With r²SCAN, we obtain for Ni$_9$Ge$_2$As (P4/mmm) a mean Bader charge on nickel atoms of -0.03 e, a mean Bader charge on germanium atoms of 0.22 e and a mean Bader charge on arsenic atoms of -0.14 e. With r²SCAN, we obtain for Mg$_3$RhGa$_4$ (C2/m) a mean Bader charge on magnesium atoms of 1.52 e, a mean Bader charge on rhodium atoms of -1.45 e and a mean Bader charge on gallium atoms of -0.78 e. Calculations on Cs$_2$NpIr$_3$O$_{12}$ (R$\bar{3}$m) with r²SCAN yield a mean Bader charge on cesium atoms of 0.92 e, a mean Bader charge on neptunium atoms of 2.81 e, a mean Bader charge on iridium atoms of 2.22 e and a mean Bader charge on oxygen atoms of -0.94 e. With r²SCAN, we obtain for La$_2$CuSbS$_5$ (Ima2) a mean Bader charge on lanthanum atoms of 1.93 e, a mean Bader charge on copper atoms of 0.53 e, a mean Bader charge on antimony atoms of 1.21 e and a mean Bader charge on sulfur atoms of -1.12 e.